Calculated properties

We ran r2SCAN on B2 MnNi in Pm-3m, cubic and found that its elastic stiffness constant C11 is 189 GPa, its elastic stiffness constant C12 is 132 GPa and its elastic stiffness constant C44 is 125 GPa.
When hexagonal RbZnF3 in P6_3/mmc, hexagonal is calculated with r2SCAN, the elastic stiffness constant C11 is 108 GPa, the elastic stiffness constant C12 is 44.6 GPa, the elastic stiffness constant C13 is 45.8 GPa, the elastic stiffness constant C33 is 123 GPa and the elastic stiffness constant C44 is 28.9 GPa.
We ran r2SCAN on CaLaPtGe2 in C2/m, monoclinic and found that its elastic stiffness constant C46 is 1.8 GPa.
When Sc4GeAsSe2 in P2/m, monoclinic is calculated with r2SCAN, the elastic stiffness constant C11 is 159 GPa, the elastic stiffness constant C12 is 44.9 GPa, the elastic stiffness constant C13 is 52.5 GPa, the elastic stiffness constant C22 is 158 GPa, the elastic stiffness constant C23 is 53.1 GPa and the elastic stiffness constant C33 is 146 GPa.
We ran r2SCAN+rVV10 on Sr2CaSnN in P4/mmm and found that its elastic stiffness constant C11 is 90.6 GPa, its elastic stiffness constant C12 is 20.2 GPa, its elastic stiffness constant C13 is 35.1 GPa, its elastic stiffness constant C33 is 97.7 GPa, its elastic stiffness constant C44 is 43.2 GPa and its elastic stiffness constant C66 is 30.1 GPa.
We ran r2SCAN+rVV10 on C18H32CuN2O8P2 in P-1, triclinic and found that its elastic stiffness constant C24 is -0.4 GPa, its elastic stiffness constant C25 is -0.7 GPa, its elastic stiffness constant C26 is -7.7 GPa, its elastic stiffness constant C34 is 6.2 GPa, its elastic stiffness constant C35 is -26.9 GPa and its elastic stiffness constant C36 is -4.0 GPa.
When Mn6RuIr in P4/m, tetragonal is calculated with r2SCAN, the elastic stiffness constant C16 is 0.4 GPa.
When CrMnAl2 in P4mm, tetragonal is calculated with r2SCAN, the elastic stiffness constant C11 is 143 GPa, the elastic stiffness constant C12 is 63.4 GPa, the elastic stiffness constant C13 is 67.5 GPa, the elastic stiffness constant C33 is 160 GPa, the elastic stiffness constant C44 is 119 GPa and the elastic stiffness constant C66 is 110 GPa.
When Sc4Au2In5 in P2/m is calculated with r2SCAN, the elastic stiffness constant C46 is 2.3 GPa.
We ran r2SCAN on ErNi2B2 in C2/c, monoclinic and found that its elastic stiffness constant C11 is 327 GPa, its elastic stiffness constant C12 is 126 GPa, its elastic stiffness constant C13 is 98.2 GPa, its elastic stiffness constant C22 is 212 GPa, its elastic stiffness constant C23 is 160 GPa and its elastic stiffness constant C33 is 305 GPa.
When Ca4RuO6 in R-3c, rhombohedral is calculated with r2SCAN, the elastic stiffness constant C11 is 176 GPa, the elastic stiffness constant C12 is 84.0 GPa, the elastic stiffness constant C13 is 72.4 GPa, the elastic stiffness constant C33 is 278 GPa, the elastic stiffness constant C44 is 66.4 GPa and the elastic stiffness constant C14 is 10.5 GPa.
We ran r2SCAN+rVV10 on Sc5SbTe5 in C2/m, monoclinic and found that its elastic stiffness constant C44 is 27.0 GPa, its elastic stiffness constant C55 is 48.0 GPa, its elastic stiffness constant C66 is 27.0 GPa, its elastic stiffness constant C15 is -15.0 GPa, its elastic stiffness constant C25 is 0.8 GPa and its elastic stiffness constant C35 is 15.0 GPa.
We ran r2SCAN+U on ZnMnSiO5 in P-1 and found that its elastic stiffness constant C11 is 330 GPa, its elastic stiffness constant C12 is 106 GPa, its elastic stiffness constant C13 is 87.3 GPa, its elastic stiffness constant C22 is 248 GPa, its elastic stiffness constant C23 is 97.1 GPa and its elastic stiffness constant C33 is 237 GPa.
We ran r2SCAN+rVV10 on TiTeSe in P2/m, monoclinic and found that its elastic stiffness constant C44 is 14.8 GPa, its elastic stiffness constant C55 is 11.0 GPa, its elastic stiffness constant C66 is 38.5 GPa, its elastic stiffness constant C15 is -3.9 GPa, its elastic stiffness constant C25 is 3.8 GPa and its elastic stiffness constant C35 is 2.5 GPa.
When Bi2Se2S in R3m, rhombohedral is calculated with r2SCAN+rVV10, the elastic stiffness constant C11 is 87.7 GPa, the elastic stiffness constant C12 is 26.5 GPa, the elastic stiffness constant C13 is 19.3 GPa, the elastic stiffness constant C33 is 35.4 GPa, the elastic stiffness constant C44 is 18.0 GPa and the elastic stiffness constant C14 is -9.2 GPa.
We ran r2SCAN on Cu6RhF12 in R-3, rhombohedral and found that its elastic stiffness constant C11 is 141 GPa, its elastic stiffness constant C12 is 92.5 GPa, its elastic stiffness constant C13 is 59.8 GPa, its elastic stiffness constant C33 is 76.0 GPa, its elastic stiffness constant C44 is 21.3 GPa and its elastic stiffness constant C14 is -3.5 GPa.
We ran r2SCAN+rVV10 on RbEuAsS3 in P21/c and found that its elastic stiffness constant C46 is -0.7 GPa.
We ran r2SCAN on Pd2CuAg6 in C2/m and found that its elastic stiffness constant C44 is 54.0 GPa, its elastic stiffness constant C55 is 30.7 GPa, its elastic stiffness constant C66 is 52.6 GPa, its elastic stiffness constant C15 is 16.3 GPa, its elastic stiffness constant C25 is 1.5 GPa and its elastic stiffness constant C35 is -19.3 GPa.
When ordered W0.5Mo0.5Se2 in Cmm2, orthorhombic is calculated with r2SCAN+rVV10 (remark: elastically unstable), the elastic stiffness constant C44 is -7.6 GPa, the elastic stiffness constant C55 is 74.2 GPa and the elastic stiffness constant C66 is 23.3 GPa.
We ran r2SCAN+U on Ca3LaCr2Ti2O12 in P1 and found that its elastic stiffness constant C44 is 116 GPa, its elastic stiffness constant C55 is 108 GPa, its elastic stiffness constant C66 is 106 GPa, its elastic stiffness constant C14 is 2.9 GPa, its elastic stiffness constant C15 is 0.2 GPa and its elastic stiffness constant C16 is -3.0 GPa.
We ran r2SCAN on BaLa(BO3)2 in C2/c, monoclinic and found that its elastic stiffness constant C46 is -4.5 GPa.
When YbRu2P2 in I4/mmm, tetragonal is calculated with r2SCAN, the elastic stiffness constant C11 is 320 GPa, the elastic stiffness constant C12 is 123 GPa, the elastic stiffness constant C13 is 71.0 GPa, the elastic stiffness constant C33 is 188 GPa, the elastic stiffness constant C44 is 87.4 GPa and the elastic stiffness constant C66 is 153 GPa.
We ran r2SCAN+rVV10 on Ba4PtN in C2/m, monoclinic and found that its elastic stiffness constant C11 is 26.1 GPa, its elastic stiffness constant C12 is 5.2 GPa, its elastic stiffness constant C13 is 9.1 GPa, its elastic stiffness constant C22 is 39.0 GPa, its elastic stiffness constant C23 is 16.9 GPa and its elastic stiffness constant C33 is 47.0 GPa.
We ran r2SCAN on Sr5W2N7 in P-1, triclinic and found that its elastic stiffness constant C11 is 137 GPa, its elastic stiffness constant C12 is 47.7 GPa, its elastic stiffness constant C13 is 52.0 GPa, its elastic stiffness constant C22 is 131 GPa, its elastic stiffness constant C23 is 48.7 GPa and its elastic stiffness constant C33 is 129 GPa.
When Sc4IrZnGa2 in R-3m is calculated with r2SCAN, the elastic stiffness constant C11 is 185 GPa, the elastic stiffness constant C12 is 66.6 GPa, the elastic stiffness constant C13 is 47.5 GPa, the elastic stiffness constant C33 is 215 GPa, the elastic stiffness constant C44 is 43.3 GPa and the elastic stiffness constant C14 is -23.5 GPa.
When BaAl2SnS6 in C2/c, monoclinic is calculated with r2SCAN+rVV10, the elastic stiffness constant C11 is 86.6 GPa, the elastic stiffness constant C12 is 37.1 GPa, the elastic stiffness constant C13 is 38.6 GPa, the elastic stiffness constant C22 is 86.7 GPa, the elastic stiffness constant C23 is 40.2 GPa and the elastic stiffness constant C33 is 92.5 GPa.
When KYMgBr6 in P-31c, trigonal is calculated with r2SCAN+rVV10, the elastic stiffness constant C11 is 38.7 GPa, the elastic stiffness constant C12 is 19.0 GPa, the elastic stiffness constant C13 is 12.3 GPa, the elastic stiffness constant C33 is 16.5 GPa, the elastic stiffness constant C44 is 8.5 GPa and the elastic stiffness constant C15 is 4.6 GPa.
When Ba5NbN4F2 in Amm2 is calculated with r2SCAN, the elastic stiffness constant C44 is 14.8 GPa, the elastic stiffness constant C55 is 21.5 GPa and the elastic stiffness constant C66 is 23.6 GPa.
We ran r2SCAN+U on BaFeCr2O8 in P-1, triclinic and found that its elastic stiffness constant C44 is 31.9 GPa, its elastic stiffness constant C55 is 29.2 GPa, its elastic stiffness constant C66 is 26.5 GPa, its elastic stiffness constant C14 is 5.7 GPa, its elastic stiffness constant C15 is -3.1 GPa and its elastic stiffness constant C16 is -0.1 GPa.
We ran r2SCAN on Fe4Ni3Pt4 in Immm, orthorhombic and found that its elastic stiffness constant C11 is 333 GPa, its elastic stiffness constant C12 is 178 GPa, its elastic stiffness constant C13 is 125 GPa, its elastic stiffness constant C22 is 257 GPa, its elastic stiffness constant C23 is 198 GPa and its elastic stiffness constant C33 is 313 GPa.
We ran r2SCAN+rVV10 on C2HAgN4O2 in P21/c and found that its elastic stiffness constant C11 is 27.8 GPa, its elastic stiffness constant C12 is 15.3 GPa, its elastic stiffness constant C13 is 12.6 GPa, its elastic stiffness constant C22 is 75.2 GPa, its elastic stiffness constant C23 is 39.0 GPa and its elastic stiffness constant C33 is 62.7 GPa.
When CrTi3Sb2(PO4)6 in P1, triclinic is calculated with r2SCAN+U, the elastic stiffness constant C45 is -4.1 GPa, the elastic stiffness constant C46 is -2.3 GPa and the elastic stiffness constant C56 is -7.3 GPa.